Computed values

formula  space group  theory  remark  result
cubic Pm2InTe  Fm-3m  r²SCAN  4f moments left out; the magnetic order is undecided  maximum local magnetic moment 0.07 Bohr magnetons; Js 0.01 T; abs((N_↑ − N_↓)/(N_↑ + N_↓)) at EF 10 %; energy gain of the FM state over the most stable alternative spin configuration 1 meV per magnetic atom
Ho2V2O7 pyrochlore  -  r²SCAN  4f moments left out  maximum local magnetic moment 0.83 Bohr magnetons; Js 0.19 T; energy gain of the FM state over the most stable alternative spin configuration 10 meV per magnetic atom
Ce2PI2  P-3m1  r2SCAN+D4  the magnetic order is undecided  maximum local magnetic moment 1.03 Bohr magnetons; Js 0.15 T; abs((N_↑ − N_↓)/(N_↑ + N_↓)) at EF 29 %; energy gain of the FM state over the most stable alternative spin configuration 0.0 meV per magnetic atom
Ca2Ir3O8  C2/m  r²SCAN  -  maximum local magnetic moment 0.41 Bohr magnetons; Js 0.00 T; energy gain of the FM state over the most stable alternative spin configuration -30 meV per magnetic atom